Calculated properties

We ran PBEsol ΔSCF on r²SCAN+rVV10 geometries on a C atom (bonded to 2 C and N) of intact adsorbed aniline on Ru(0001), with a quarter layer of O in hcp hollows (2×2) (coverage 0.99 per nm²) (remark: not checked against measurements) and found that its core-level C 1s binding-energy shift (relative to C bonded to N and 2 C in gaseous aniline, after adding the adsorbate-free surface's work function) is -0.68 eV.
We ran RPBE ΔSCF on r²SCAN+rVV10 geometries on a C atom (in C6H15InN; bonded to 3 H and N; one of 2 alike) of reacted (3-dimethylaminopropyl)dimethylindium (split into C6H15InN (on Cu) and CH3 (on Cu)) on bare Cu(111) (coverage 1.14 per nm²) (remark: not checked against measurements; other products may be lower) and found that its core-level C 1s binding-energy shift (relative to C bonded to 3 H and N in gaseous InMe2(dmp), after adding the adsorbate-free surface's work function) is -1.27 eV.
When a C atom (bonded to 3 H and Al) of intact adsorbed AlMe2(OiPr) on clean RuAl(110) (coverage 1.00 × 10¹⁴ cm⁻²) is calculated with RPBE ΔSCF on r²SCAN+rVV10 geometries (remark: not checked against measurements; at best metastable, as a reacted form is lower), the C 1s core-electron binding energy shift (ΔCEBE) from C bonded to 3 H and Al in an isolated AlMe2(OiPr) molecule, with the adsorbate-free slab's work function added is -1.42 eV.
We ran r²SCAN ΔSCF on r²SCAN+rVV10 geometries on a C atom (in C6H17HfN2O; bonded to 3 H and N; 3.1 Å above the adsorbate-free surface's top heavy atom) of the adsorbed product of the step O-Hf(NEtMe)3* + H2O → O-Hf(NEtMe)2(OH)* + HNEtMe (earlier: Hf(NEtMe)4 binds at O-H and loses NEtMe as HNEtMe) on silanol-terminated SiO₂ (α-cristobalite, (101) face) with 4.9 single ≡Si–OH sites per nm² (coverage 0.61 × 10¹⁴ cm⁻²) (remark: not checked against measurements; the product may have lower forms) and found that its carbon 1s core-level shift (CLS) from the C site with 3 H and one N as nearest neighbours in an isolated Hf(NEtMe)4 molecule is 0.33 eV, its carbon 1s chemical shift (initial-state part only) vs. C bonded to 3 H and N in gas-phase tetrakis(ethylmethylamino)hafnium is 0.67 eV and its screening contribution to the C 1s binding energy shift with respect to C bound to 3 H and N in gaseous TEMAH is -0.34 eV.
We ran HSE06 ΔSCF on a C atom (bonded to 1 C at 1.37 Å and 2 Si at 1.79 to 1.80 Å; bonded to the added C; 3.3 Å into the 4H-SiC from the interface at the Si face (0001) of 4H-SiC) at interstitial C (charge 0; spin moment 2 μB; 4.2 Å into the 4H-SiC from the interface at the Si face (0001) of 4H-SiC) in a stack of SiO2 on the polar faces of 4H-SiC (remark: atoms' shifts narrowly missed their lab check; one small model of the interface; the mean of any spin-split line) and found that its C 1s core-level shift relative to the same atom in the defect-free structure is -0.36 eV.
We ran r²SCAN ΔSCF on the C_Si-Oᵢ associate in β-trisilicon tetranitride (charge -2, atom: C with 1 O at 1.23 Å and 2 N at 1.43 to 1.44 Å, part of the defect) (remark: such values missed their lab check) and found that its C 1s core-level shift with respect to C_Si in the 0 charge state is -1.87 eV, its initial-state component of the C 1s XPS chemical shift, referenced to carbon substituting for silicon in the 0 charge state is -2.12 eV and its core-hole screening contribution to the C 1s binding-energy shift with respect to substitutional C_Si with charge 0 is 0.25 eV.
When a C atom (bonded to 2 C and N) of intact adsorbed aniline on bare monoclinic-phase HfO₂ (1̄11) substrate (coverage 0.76 × 10¹⁴ cm⁻²) is calculated with HSE06 ΔSCF on r²SCAN+rVV10 geometries (remark: not checked against measurements), the C 1s core-level shift relative to C bonded to N and 2 C in gas-phase aniline is -0.04 eV.
We ran PBEsol ΔSCF on r²SCAN+rVV10 geometries on a C atom (in C7H9Ru; bonded to H, 2 C and Ru; one of 4 alike) of the adsorbed product of the step O-H* + Ru(EtCp)2 → O-Ru(EtCp)* + EtCpH on hydroxylated α-Al₂O₃(0001) slab carrying 15.3 bridging OH groups per square nanometer of surface (coverage 0.73 × 10¹⁴ cm⁻²) (remark: not checked against measurements; the product may have lower forms) and found that its core-level C 1s binding-energy shift (relative to C bonded to H, 2 C and Ru in gaseous Ru(EtCp)2, 1.43, 1.43 and 2.18 Å from its heavy neighbours) is -1.39 eV.
When a C atom (in C5MoO5; bonded to O and Mo; C-O 1.13 Å, C-Mo 2.08 Å) of reacted Mo(CO)6 (split into C5MoO5 (on Ir and O) and CO (on Ir)) on 0.25 ML O(fcc)/Ir(111)-(2×2) (coverage 0.98 × 10¹⁴ cm⁻²) is calculated with PBEsol ΔSCF on r²SCAN+rVV10 geometries (remark: not checked against measurements; other products may be lower), the chemical shift ΔEb of the C 1s photoelectron line after adding the work function of the surface without adsorbates, taking C attached to O and Mo in gas-phase Mo hexacarbonyl as zero is -1.74 eV.
When a C atom (bonded to 3 H and C; one of 2 alike) of intact adsorbed iPrOH on pristine NiSi(010) in the Pnma setting with b as the smallest lattice parameter (coverage 0.89 × 10¹⁴ cm⁻²) is calculated with PBEsol ΔSCF on r²SCAN+rVV10 geometries (remark: not checked against measurements; the thin slab distorts; the surface is metastable, as it has a lower form; the hole is probably overscreened in this small cell), the core-level C 1s binding-energy shift (relative to C bonded to 3 H and C in gaseous iPrOH, after adding the adsorbate-free surface's work function) is -0.43 eV.
When Cᵢ in diamond-cubic germanium (No. 227) (at the measured lattice, charge 0, atom: C with 3 Ge at 1.85 to 1.92 Å, part of the defect) is calculated with r²SCAN ΔSCF (remark: such values missed their lab check; the ground state's spin is unsure; one k-point can split like atoms by about 0.3 eV), the C 1s core-level shift with respect to C_Ge in the 0 charge state is -2.13 eV, the initial-state component of the C 1s XPS chemical shift, referenced to carbon substituting for germanium in the 0 charge state is -2.18 eV and the core-hole screening contribution to the C 1s binding-energy shift with respect to substitutional C_Ge with charge 0 is 0.05 eV.
When a C atom (in C5H5; bonded to H and 2 C, and to W of the surface; C-C 1.47 to 1.49 Å, C-surface W 2.14 Å; one of 2 alike) of the adsorbed product of the step RuCp2 → Ru(C5H5)* + C5H5* on pristine W(110) (coverage 0.88 × 10¹⁴ cm⁻²) is calculated with PBEsol ΔSCF on r²SCAN+rVV10 geometries (remark: not checked against measurements; the product may have lower forms), the work-function-corrected C 1s BE shift (adsorbate-free surface Φ added) relative to C bonded to H, 2 C and Ru in gas-phase Ru(C5H5)2 is -1.51 eV.
When a C atom (in C2H6Ga; bonded to 3 H and Ga, and to Mo of the surface) of the adsorbed product of the step GaMe3 → GaMe2* + Me* on pristine Mo(110) (coverage 0.89 × 10¹⁴ cm⁻²) is calculated with r²SCAN ΔSCF on r²SCAN+rVV10 geometries (remark: not checked against measurements; the product may have lower forms), the shift in carbon 1s binding energy from that of carbon bonded to 3 H and Ga in trimethylgallium vapour, on adding the work function of the surface without the adsorbate is -1.51 eV, the initial-state part of the C 1s shift (relative to C bonded to 3 H and Ga in gaseous GaMe3, after adding the adsorbate-free surface's work function) is 1.37 eV and the final-state (screening) part of the C 1s shift (relative to C bonded to 3 H and Ga in gaseous GaMe3, after adding the adsorbate-free surface's work function) is -2.88 eV.
We ran PBEsol ΔSCF on r²SCAN+rVV10 geometries on a C atom (bonded to 2 H and 2 C; one of 2 alike) of intact adsorbed tricarbonyl(1,3-cyclohexadiene)ruthenium on clean TiN(100) (coverage 0.86 × 10¹⁴ cm⁻²) (remark: not checked against measurements; the hole is probably overscreened in this small cell; a charge-transfer final state, so the main line may lie higher) and found that its core-level C 1s binding-energy shift (relative to C bonded to 2 H and 2 C in gaseous Ru(chd)(CO)3, after adding the adsorbate-free surface's work function) is -2.14 eV.
When a C atom (bonded to H, O and 2 C) of intact adsorbed iPrOH on ZrO₂(1̄11) (monoclinic, hydroxylated, bridging OH at 4.5 nm⁻²) (coverage 0.75 × 10¹⁴ cm⁻²) is calculated with r²SCAN ΔSCF on r²SCAN+rVV10 geometries (remark: not checked against measurements; a bond of the surface opens), the core-level C 1s binding-energy shift (relative to C bonded to H, O and 2 C in gaseous iPrOH) is -0.89 eV, the initial-state part of the C 1s shift (relative to C bonded to H, O and 2 C in gaseous iPrOH) is 0.58 eV and the final-state (screening) part of the C 1s shift (relative to C bonded to H, O and 2 C in gaseous iPrOH) is -1.47 eV.
We ran PBEsol ΔSCF on r²SCAN+rVV10 geometries on a C atom (in CO; bonded to O, and to Ni of the surface) of reacted Mo(CO)6 (split into C5MoO5 (on Al and Ni) and CO (on Ni)) on clean NiAl(110) (coverage 1.08 × 10¹⁴ cm⁻²) (remark: not checked against measurements; other products may be lower) and found that its chemical shift ΔEb of the C 1s photoelectron line after adding the work function of the surface without adsorbates, taking C attached to O and Mo in gas-phase Mo hexacarbonyl as zero is -2.40 eV.
When a C atom (in C3H9Si; bonded to 3 H and Si; one of 3 alike) of the adsorbed product of the step O-H* + SiMe3(NMe2) → O-SiMe3* + HNMe2 on AlN(101̄0) fully covered with Al-OH and N-H groups (one OH per top Al, one H per top N) (coverage 1.08 × 10¹⁴ cm⁻²) is calculated with HSE06 ΔSCF on r²SCAN+rVV10 geometries (remark: not checked against measurements; the surface is metastable, as it has a lower form; the product may have lower forms), the XPS chemical shift of C 1s with respect to C bonded to 3 H and one Si in gaseous (dimethylamino)trimethylsilane is -0.89 eV.